pristine Ru(0001), tricarbonyl(1,3-cyclohexadiene)ruthenium adsorbed on a full inhibitor layer of ethanol (bound by EtOH → C2H5O* + ½ H2; 5.7 per nm²), less one molecule per cell,, 1.57 nm² cell
functional: r²SCAN+rVV10
remark: it binds more strongly between the inhibitors
shortest distance from the molecule's H to an inhibitor's H: 2.14 Å
height of the precursor's Ru above the undisturbed layer's top heavy atom: 2.7 Å
net Bader charge of the adsorbed molecule: -0.01 e